Within DFT (r2SCAN), polar orthorhombic (Pca21) HfO$_{2}$ with La on 6.25% of the cation sites and Ta on 6.25% of the cation sites ((001) layer strained biaxially by +2%, random alloy modelled by a single Hf$_{28}$La$_{2}$Ta$_{2}$O$_{64}$ SQS, no domain walls, long axis as 1 and polarization direction as 3, fluorite taken as the nonpolar reference) (remark: not checked against measurements) is found to have a piezoelectric coefficient e$_{33}$ of -2.69 C/m2, a piezoelectric coefficient e$_{31}$ of -5.08 C/m2, a piezoelectric coefficient e$_{32}$ of -2.60 C/m2, a piezoelectric coefficient e$_{15}$ of -0.88 C/m2 and a piezoelectric coefficient e$_{24}$ of 0.13 C/m2.
magnesium-doped Hf$_{0.5}$Zr$_{0.5}$O$_{2}$ in the polar Pca2_1 phase, Mg on 3.12% of cation sites with compensating V_O on 1.56% of O sites ((111) layer strained biaxially by 0%, random alloy modelled by a single Zr$_{16}$Hf$_{15}$MgO$_{63}$ SQS, no domain walls, long axis as 1 and polarization direction as 3, fluorite taken as the nonpolar reference) was studied in DFT (r2SCAN) (remark: not checked against measurements), where its piezoelectric coefficient e$_{33}$ equals -1.23 C/m2, its piezoelectric coefficient e$_{31}$ equals -1.75 C/m2, its piezoelectric coefficient e$_{32}$ equals -1.59 C/m2, its piezoelectric coefficient e$_{15}$ equals -0.29 C/m2 and its piezoelectric coefficient e$_{24}$ equals 0.66 C/m2.